Formula, Symmetry, System, Method, Remark, Result, measured
tantalum disilicide (TaSi2), "P6422, #181", "(10-12)-oriented surface, outer planes as cut: Si2/Si/TaSi/Ta at depths of 0.0/0.5/0.9/1.3 Å", optB88-vdW//rev-vdW-DF2, not checked against measurements, work function 4.94 eV, TaSi2 (P6222): work function = 4.71 eV (298 K)
"indium gallium oxide (amorphous, 1 In per 1 Ga)", -, "In atom (bonded to 5 O; 2.92 Å from the defect) at interstitial H (charge -1; as H on metal; nearest metals In at 1.9 Å, In at 2.0 Å, Ga at 2.6 Å, In at 2.9 Å and Ga at 3.4 Å)", r2SCAN, "not checked against measurements; a learned potential made the glass; usually not the lowest form at this charge; includes a lasting rearrangement of the glass; without the cell's charged background, about 0.2 eV higher per unit of positive charge; with the core hole its sign may differ", initial-state In 1s binding-energy shift (relative to its element's mean in the defect-free film) 0.09 eV; initial-state In 1s binding-energy shift (relative to the same atom without the defect) -0.09 eV, -
the gas-phase ion-pair formation e⁻ + (SiMe2OMe)2O → CH3Si(O)(CH3)OSi(CH3)2OCH3⁺ (rearranged) + CH3⁻ + e⁻, -, "parent molecule: 1,3-dimethoxytetramethyldisiloxane", B2GP-PLYP-D3(BJ)//ωB97X-D3(BJ), not checked against measurements, thermochemical threshold energy at 0 K 8.75 eV, -
"C–Ba pair (neutral atoms, isolated)", -, "b = 0 trajectory on the lowest electronic state found, as a function of relative translational energy", scalar-relativistic CCSD(T), not checked against measurements, distance of closest approach (at 1 eV) 1.652 Å; distance of closest approach (at 3 eV) 1.547 Å; distance of closest approach (at 10 eV) 1.364 Å; distance of closest approach (at 30 eV) 1.156 Å; distance of closest approach (at 100 eV) 0.904 Å; distance of closest approach (at 300 eV) 0.660 Å, -
"GaN(0001), with OH on three in four of the top Ga atoms and H2O on the rest", -, "etch step *Ga + *OH + HCl(g) → *Ga-Cl + H2O(g) (HCl turning OH into H2O), 1.05 nm² cell", RPBE//r2SCAN+rVV10, "not checked against measurements; a better way to the gas may need less; other bonds change too; the polar slab has an unscreened field; the surface is metastable, as it has a lower form", desorption energy of the gaseous product -0.38 eV, -
amorphous InGaZnO_x (In/Ga/Zn molar ratio 3/1/1), -, "O atom (bonded to 3 In; 3.24 Å from the defect) at interstitial H (charge +1; as a hydroxyl; nearest metals Ga at 2.6 Å, In at 2.6 Å, In at 2.6 Å, In at 3.0 Å and Zn at 3.2 Å)", LAK on r2SCAN geometries, such values missed their lab check; a learned potential made the glass, quadrupole coupling C_Q of ¹⁷O 4.59 MHz, -
the gas-phase reaction ZnMe(NiPr2) → ZnMe(NHiPr) + propene, -, -, PBE0-D3(BJ), not checked against measurements, reaction enthalpy at 298 K 83.3 kJ/mol; reaction entropy at 298 K and 1 bar 198 J/(mol K), -
Ga2O3 in the amorphous state, -, "O atom (bonded to 3 Ga; 3.22 Å from the defect) at interstitial H (charge -1; as a hydroxyl; nearest metals Ga at 2.5 Å, Ga at 2.6 Å, Ga at 2.6 Å, Ga at 2.7 Å and Ga at 3.0 Å)", LAK on r2SCAN geometries, "such values missed their lab check; a learned potential made the glass; metals trap two of the electrons, and in HSE06 such forms are almost never as stable as charge +1", quadrupole coupling C_Q of ¹⁷O 5.31 MHz, -